Simulation summary

Within r2SCAN, rhombohedral SnInFe3S2 (space group R-3m, no. 166) is found to have a field gradient Vzz (Sn) of 42.4 ×10²¹ V/m², a field gradient's asymmetry (Sn) of 0.00, a field gradient Vzz (S) of 0.06 ×10²¹ V/m², a field gradient's asymmetry (S) of 0.00, a quadrupole coupling size (S) of 0.105 MHz and a highest NQR line (S) of 0.052 MHz.
Within r2SCAN, hexagonal AlMgY (space group P63/mmc, no. 194) is found to have a field gradient Vzz (Al) of -0.93 ×10²¹ V/m², a field gradient's asymmetry (Al) of 0.00, a quadrupole coupling size (Al) of 3.31 MHz and a highest NQR line (Al) of 0.992 MHz.
Within r2SCAN, tetragonal Fe2ErSi2 (space group I4/mmm, no. 139) is found to have a field gradient Vzz (Fe) of -0.83 ×10²¹ V/m², a field gradient's asymmetry (Fe) of 0.00, a field gradient Vzz (Si) of 1.26 ×10²¹ V/m² and a field gradient's asymmetry (Si) of 0.00.
Within r2SCAN, hexagonal AlScCO (space group P63mc, no. 186) is found to have a field gradient Vzz (Sc) of 1.59 ×10²¹ V/m², a field gradient's asymmetry (Sc) of 0.00, a quadrupole coupling size (Sc) of 8.44 MHz, a highest NQR line (Sc) of 1.81 MHz, a field gradient Vzz (Al) of -0.016 ×10²¹ V/m² and a field gradient's asymmetry (Al) of 0.00.
Within r²SCAN+rVV10, rhombohedral SnIn4CaSe8 (space group R3m, no. 160) is found to have a field gradient Vzz (Ca) of -1.16 ×10²¹ V/m², a field gradient's asymmetry (Ca) of 0.00, a quadrupole coupling size (Ca) of 1.15 MHz, a highest NQR line (Ca) of 0.246 MHz, a field gradient Vzz (Sn) of -3.19 ×10²¹ V/m² and a field gradient's asymmetry (Sn) of 0.00.
Sr6YCr(BO3)6 (space group R-3) was studied in r²SCAN+U, where its field gradient Vzz (Cr) equals 1.07 ×10²¹ V/m², its field gradient's asymmetry (Cr) equals 0.00, its quadrupole coupling size (Cr) equals 3.89 MHz, its highest NQR line (Cr) equals 1.94 MHz, its field gradient Vzz (B) equals 2.67 ×10²¹ V/m² and its field gradient's asymmetry (B) equals 0.20.
Within r²SCAN+rVV10, orthorhombic TiAg2Cs2Te4 (space group C222, no. 21) is found to have a field gradient Vzz (Cs) of -4.07 ×10²¹ V/m², a field gradient's asymmetry (Cs) of 0.44, a quadrupole coupling size (Cs) of 0.337 MHz, a highest NQR line (Cs) of 0.071 MHz, a field gradient Vzz (Ti) of -1.08 ×10²¹ V/m² and a field gradient's asymmetry (Ti) of 0.03.
La4In3Sn (space group I4/mmm) was studied in r2SCAN, where its field gradient Vzz (La) equals 1.11 ×10²¹ V/m², its field gradient's asymmetry (La) equals 0.32, its quadrupole coupling size (La) equals 5.51 MHz, its highest NQR line (La) equals 1.17 MHz, its field gradient Vzz (Sn) equals 0.46 ×10²¹ V/m² and its field gradient's asymmetry (Sn) equals 0.00.
Within r2SCAN, tetragonal Na2CsSbO4 (space group I-42m, no. 121) is found to have a field gradient Vzz (O) of 11.2 ×10²¹ V/m², a field gradient's asymmetry (O) of 0.19, a quadrupole coupling size (O) of 6.92 MHz and a highest NQR line (O) of 2.06 MHz.
rhombohedral ZrMgP2 (space group R-3m, no. 166) was studied in r2SCAN, where its field gradient Vzz (Mg) equals 0.15 ×10²¹ V/m², its field gradient's asymmetry (Mg) equals 0.00, its quadrupole coupling size (Mg) equals 0.706 MHz, its highest NQR line (Mg) equals 0.212 MHz, its field gradient Vzz (Zr) equals -1.18 ×10²¹ V/m² and its field gradient's asymmetry (Zr) equals 0.00.
Within r2SCAN, SrIrAl11 (space group C2/m) is found to have a field gradient Vzz (Sr) of -1.27 ×10²¹ V/m², a field gradient's asymmetry (Sr) of 0.06, a quadrupole coupling size (Sr) of 9.39 MHz and a highest NQR line (Sr) of 1.56 MHz.
Within r2SCAN, HfTiW4 (space group F-43m) is found to have a field gradient Vzz (Hf) of 0.00 ×10²¹ V/m², a field gradient Vzz (Ti) of 0.00 ×10²¹ V/m², a field gradient Vzz (W) of -12.9 ×10²¹ V/m² and a field gradient's asymmetry (W) of 0.00.
Within r2SCAN, Cs3V5O14 (space group P31m) is found to have a field gradient Vzz (Cs) of 3.31 ×10²¹ V/m², a field gradient's asymmetry (Cs) of 0.86, a quadrupole coupling size (Cs) of 0.274 MHz and a highest NQR line (Cs) of 0.054 MHz.
AgAu4 (space group I4/m) was studied in r2SCAN, where its field gradient Vzz (Ag) equals -0.20 ×10²¹ V/m² and its field gradient's asymmetry (Ag) equals 0.00.
Within r²SCAN+rVV10, monoclinic ZnBaAs (space group C2/m, no. 12) is found to have a field gradient Vzz (Ba) of 10.1 ×10²¹ V/m², a field gradient's asymmetry (Ba) of 0.06, a quadrupole coupling size (Ba) of 57.4 MHz, a highest NQR line (Ba) of 28.7 MHz, a field gradient Vzz (Zn) of 13.8 ×10²¹ V/m² and a field gradient's asymmetry (Zn) of 0.07.
Within r2SCAN, hexagonal In5PtCa3 (space group P-62m, no. 189) is found to have a field gradient Vzz (Ca) of 1.17 ×10²¹ V/m², a field gradient's asymmetry (Ca) of 0.24, a quadrupole coupling size (Ca) of 1.16 MHz and a highest NQR line (Ca) of 0.247 MHz.